reaction HfCpCl* → HfCl* + (Cp)* on Si-terminated HfSi(210) (axes b < c < a) by RPBE//rev-vdW-DF2 (remark: a much lower path may exist) → forward activation barrier from the adsorbed reactant 1.92 eV